DFT results

Q: What does PBEsol on HSE06 geometries give for a Mg_In-F_i pair in bixbyite In2O3 (space group Ia-3) (charge -1, spin 1/2, on the In site with 6 O at a mean 2.18 Å, about C1 symmetry, nucleus: In with 6 O at 2.15 to 2.28 Å and 1 F at 2.16 Å, 2.18 Å from the atom with the most spin) (remark: a lower, rearranged state exists; the isotropic part lacks core polarization)?
A: The indium-115 isotropic HFC constant is -93.3 MHz and the anisotropic ¹¹⁵In hyperfine interaction constant b (A∥ = a + 2b) is -1.14 MHz.